Task: estimate the HSE06 result for interstitial O near the Al2O3/As-terminated In0.5Ga0.5As(001) interface (0.0 Å into the amorphous Al2O3 from interface 1, the upper As-terminated (001) face of In0.5Ga0.5As against Al2O3, bonded to 2 Al + 1 Ga at charge 0, bonded to 2 Al at charge -2) (remark: one site in one model; shallow levels aren't counted; the defect moves or rebonds away from this site).
Answer: charge state with the lowest formation energy at every Fermi level in the In0.5Ga0.5As gap 0.00 e